Formula & Space group & Case & Functional & Remark & Defect formation energy [eV] \\
\hline
CrMn2Co & P4/mmm & neutral Mn on the Cr site, 32-atom supercell, referenced to the pure elements & DFT-PBEsol & doubtful & 0.17 \\
TaW3SSe7 & Pm & neutral Se vacancy (site 1 of 7), 24-atom cell, from the pure elements & DFT-HSE06 & doubtful: it includes the strain energy of another functional's geometry & 3.40 \\
ordered Cd0.875Hg0.125Se0.875Te0.125 & P3m1 & neutral Hg on the Se site (site 6 of 7), 48-atom supercell, referenced to the pure elements & DFT-HSE06 & doubtful: it includes the strain energy of another functional's geometry & 3.83 \\
Mo4SeTe7 & Cm & neutral Mo vacancy (site 4 of 4), 24-atom cell, from the pure elements & DFT (LDA) & doubtful: it includes the strain energy of another functional's geometry & 3.38 \\
HfSnS2Te2 & P-3m1 & neutral Sn-on-Hf antisite, 24-atom cell, from the pure elements & PET-OMAD-S (machine-learned potential) & doubtful: it includes the strain energy of another functional's geometry & 2.85 \\
ordered FeGa0.5Al0.5 & Pm-3m & neutral Al vacancy (site 2 of 2), 32-atom supercell, referenced to the pure elements & DFT-r2SCAN & - & 0.17 \\
ordered CaCuP0.5As0.5 & P-6m2 & neutral Cu on the Ca site, 24-atom supercell, referenced to the pure elements & DFT-PBEsol & - & 3.48 \\
LaY3Ni8 & Cm & neutral Ni vacancy (site 3 of 4), 36-atom supercell, referenced to the pure elements & DFT-PBEsol & - & 2.00 \\
CsHgBiF6 & P312 & neutral F self-interstitial, 27-atom supercell, referenced to the pure elements & DFT-r2SCAN & - & -1.06 \\
Ir2Ni3Cu3Al8 & P4mm & neutral Ir vacancy (8-fold site), 32-atom supercell, referenced to the pure elements & r²SCAN+SOC & - & 1.97 \\
BeCdZn2S4 & Cm & neutral Be vacancy (site 2 of 2), 32-atom supercell, referenced to the pure elements & DFT-r2SCAN & - & 4.22 \\
Fe2RhPd & P4/mmm & neutral Pd on the Fe site, 32-atom supercell, referenced to the pure elements & DFT-PBEsol & - & 0.07 \\
La2PdCu3As4 & P-4m2 & neutral O interstitial, 30-atom supercell, referenced to the pure elements & DFT-HSE06 & doubtful: it includes the strain energy of another functional's geometry & -1.52 \\
HfCoGe & P4/nmm & neutral Ge vacancy, 24-atom supercell, referenced to the pure elements & TPSS & doubtful: it includes the strain energy of another functional's geometry & 3.64 \\
NiCuAl3 & R3m & neutral Al vacancy (next to 6 Al, 3 Cu and 3 Ni), 35-atom cell, from the pure elements & DFT-r2SCAN & - & 1.72 \\
SrPt3 & R-3m & neutral Pt vacancy (site 3 of 3), supercell of 36 atoms, under platinum-rich conditions & DFT-HSE06 & doubtful: it includes the strain energy of another functional's geometry & 2.01 \\
dialuminum trisulfide & R-3 & neutral Al vacancy (site 2 of 3), supercell of 70 atoms, under aluminum-rich conditions & DFT-HSE06 & doubtful: it includes the strain energy of another functional's geometry & 7.83 \\
In3PAs2 & P3m1 & neutral As vacancy (site 1 of 4), 48-atom supercell, referenced to the pure elements & r²SCAN+rVV10 & doubtful: it includes the strain energy of another functional's geometry & 2.79 \\
Y3Sc2GaN6 & Cm & neutral N vacancy (next to 1 Sc and 5 Y), 36-atom supercell, referenced to the pure elements & DFT-HSE06 & doubtful: it includes the strain energy of another functional's geometry & 3.93 \\
Ti3Pd2Al2 & R-3m & neutral C interstitial, 28-atom supercell, referenced to the pure elements & r²SCAN+D3(BJ) & doubtful: it includes the strain energy of another functional's geometry & 0.32 \\
Ga2Al5BAs8 & Fmm2 & neutral Al on the As site (site 1 of 4), 32-atom supercell, referenced to the pure elements & BEEF-vdW & doubtful: it includes the strain energy of another functional's geometry & 2.97 \\
Nb2VPd9 & P4/mmm & neutral Pd vacancy (site 3 of 4), 24-atom supercell, referenced to the pure elements & DFT-PBEsol & doubtful & 2.35 \\
ordered Ga0.75Al0.25N & I-42m & neutral Ga vacancy (site 2 of 2), 32-atom supercell, referenced to the pure elements & DFT-HSE06 & doubtful: it includes the strain energy of another functional's geometry & 8.11 \\
AgAuS & P21/m & neutral S vacancy, 36-atom cell, from the pure elements & MS1 & doubtful: it includes the strain energy of another functional's geometry & 1.93 \\